First-principles data

According to DFT (PBEsol), Bi3Rh4SbZr4 (P-43m, #215) has a calculated electronic band gap of 1.10 eV.
According to optB88-vdW, ordered AgZn0.5Cd0.5 (I-4m2, #119) has a volume per atom of 18.2 Å3/atom.
According to PBEsol on HSE06 bands + SOC, ordered Sc0.5In0.25Ga0.25N (R-3m, #166) has a mean mobility of electrons over crystal directions at 300 K of 157.2 cm²/(V s), an ab-plane electron mobility μ_e at T = 300 K of 155.1 cm²/(V s), a μ_e along c at 300 K of 161.4 cm²/(V s), a p-type carrier mobility at 300 K (orientational average) of 86.66 cm²/(V s), an in-plane (ab) hole mobility at 300 K of 52.03 cm²/(V s) and a 300 K hole mobility along the crystallographic c axis of 155.9 cm²/(V s).
At the HISS+SOC level, Al2Br4HgPb (C2/m, #12) shows a N(E) within ~0.2 eV of E_F of 0.159 states/eV per atom.